DFT results

## alpha-Al2O3, Ga–La complex (Ga_Al–La_Al), charge +2, spin 1, about C1 symmetry, nucleus: Al with 6 O at 1.78 to 2.24 Å, 6.63 Å from the atom with the most spin
DFT-HSE06 results
aluminum-27 nuclear quadrupole coupling eQV_zz/h: -7.65 MHz
quadrupole asymmetry parameter: 0.84
spin density integrated over the atom's Voronoi cell: -0.006 electrons
s-orbital spin population in the atom's PAW sphere: -0.002 electrons
p contribution to the site's PAW-sphere spin magnetisation: -0.004 electrons
d-orbital spin population in the atom's PAW sphere: -0.001 electrons

## AlN, Si–vacancy complex (Si_Al–V_N), charge -1, spin 1/2, about Cs symmetry, nucleus: Al with 3 N at 1.93 to 1.95 Å, 2.71 Å from the atom with the most spin, mean of 2 alike
PBEsol on HSE06 geometries results
remark: the sign means little, as η is near 1
aluminum-27 nuclear quadrupole coupling eQV_zz/h: 5.55 MHz